Computed values

Experiment gives BiF3 (cubic, Fm-3m) a density of 8.3 g/cm³ (298 K). When BiF3 (P-3c1) is calculated with r2SCAN0, the computed least direct gap is 8.11 eV, the density is 8.75 g/cm³ and the energy above competing phases is 14 meV/atom.
We ran r²SCAN on Gd2NiP2 (P63/mmc) and found that its density is 7.36 g/cm³, its energy above competing phases is 21 meV/atom, its cohesive energy is 5.36 eV/atom and its states at Fermi level is 0.29 per eV per atom.